At the r2SCAN level, BaTiS2O (P4/mmm, #123) (remark: doubtful: the cell and its end members may not have kept one structure) shows an enthalpy of mixing ΔH_mix from the Pm-3m end members BaTiO3 and BaTiS3 of 48.13 meV atom⁻¹.